DFT (r2SCAN) gives Fe3Al2B2 (space group #65) an elastic constant C11 of 361 GPa, an elastic constant C12 of 107 GPa, an elastic constant C13 of 109 GPa, an elastic constant C22 of 232 GPa, an elastic constant C23 of 113 GPa and an elastic constant C33 of 339 GPa.
DFT (r2SCAN) predicts that ZnAl5 (space group #123) has an elastic constant C11 of 153 GPa, an elastic constant C12 of 64.3 GPa, an elastic constant C13 of 65.6 GPa, an elastic constant C33 of 137 GPa, an elastic constant C44 of 40.8 GPa and an elastic constant C66 of 41.6 GPa.
r2SCAN+rVV10 gives CaPO3F·2H2O (space group #2) an elastic constant C45 of 2.0 GPa, an elastic constant C46 of 1.4 GPa and an elastic constant C56 of -3.5 GPa.
DFT (r2SCAN) predicts that BaSr2In (space group P4mm) has an elastic constant C11 of 31.8 GPa, an elastic constant C12 of 5.8 GPa, an elastic constant C13 of 10.5 GPa, an elastic constant C33 of 26.9 GPa, an elastic constant C44 of 12.0 GPa and an elastic constant C66 of 12.1 GPa.
r2SCAN+rVV10 gives Ba5Ga4Te4S7 (space group #44) an elastic constant C11 of 84.6 GPa, an elastic constant C12 of 30.5 GPa, an elastic constant C13 of 22.1 GPa, an elastic constant C22 of 52.1 GPa, an elastic constant C23 of 27.2 GPa and an elastic constant C33 of 62.4 GPa.
r2SCAN+rVV10 predicts that C8H16FeN4Na2O4S2 (space group #14) has an elastic constant C11 of 37.2 GPa, an elastic constant C12 of 17.3 GPa, an elastic constant C13 of 13.2 GPa, an elastic constant C22 of 57.3 GPa, an elastic constant C23 of 15.5 GPa and an elastic constant C33 of 41.0 GPa.
DFT (r2SCAN) gives ilmenite-type LiTaO3 (space group #148) an elastic constant C11 of 241 GPa, an elastic constant C12 of 116 GPa, an elastic constant C13 of 18.8 GPa, an elastic constant C33 of 130 GPa, an elastic constant C44 of 19.4 GPa and an elastic constant C14 of 11.1 GPa.
DFT (r2SCAN) predicts that Mg2Ti (space group #164) has an elastic constant C11 of 104 GPa, an elastic constant C12 of 65.9 GPa, an elastic constant C13 of 12.3 GPa, an elastic constant C33 of 130 GPa, an elastic constant C44 of 33.0 GPa and an elastic constant C14 of 7.1 GPa.
DFT (r2SCAN) predicts that SrInGe (space group #12) has an elastic constant C44 of 33.8 GPa, an elastic constant C55 of 26.8 GPa, an elastic constant C66 of 20.4 GPa, an elastic constant C15 of -9.3 GPa, an elastic constant C25 of 7.8 GPa and an elastic constant C35 of -2.8 GPa.
DFT (r2SCAN) predicts that RuNbO4 (space group #109) has an elastic constant C11 of 561 GPa, an elastic constant C12 of 38.9 GPa, an elastic constant C13 of 180 GPa, an elastic constant C33 of 337 GPa, an elastic constant C44 of 99.9 GPa and an elastic constant C66 of 37.9 GPa.
DFT (r2SCAN) predicts that ScZrMnSi2 (space group #12) has an elastic constant C44 of 97.7 GPa, an elastic constant C55 of 85.7 GPa, an elastic constant C66 of 102 GPa, an elastic constant C15 of -6.0 GPa, an elastic constant C25 of -0.3 GPa and an elastic constant C35 of 9.8 GPa.
DFT (r2SCAN) predicts that fcc Tl has an elastic constant C11 of 31.9 GPa, an elastic constant C12 of 32.9 GPa and an elastic constant C44 of 7.9 GPa.
DFT (r2SCAN) predicts that YSc4Zn5 (space group #123) has an elastic constant C11 of 113 GPa, an elastic constant C12 of 61.2 GPa, an elastic constant C13 of 59.9 GPa, an elastic constant C33 of 119 GPa, an elastic constant C44 of 67.8 GPa and an elastic constant C66 of 70.1 GPa.
DFT (r2SCAN) predicts that CeAu3Al7 (space group #167) has an elastic constant C11 of 182 GPa, an elastic constant C12 of 73.0 GPa, an elastic constant C13 of 53.4 GPa, an elastic constant C33 of 244 GPa, an elastic constant C44 of 82.2 GPa and an elastic constant C14 of -2.1 GPa.
r2SCAN+rVV10 predicts that ReCO4N3H6 (space group #2) has an elastic constant C24 of -1.8 GPa, an elastic constant C25 of 2.0 GPa, an elastic constant C26 of 5.1 GPa, an elastic constant C34 of 9.2 GPa, an elastic constant C35 of -0.2 GPa and an elastic constant C36 of 3.8 GPa.
DFT (r2SCAN) predicts that NaNpO2(OH)2 (space group #19) has an elastic constant C44 of 39.9 GPa, an elastic constant C55 of 31.8 GPa and an elastic constant C66 of 29.9 GPa.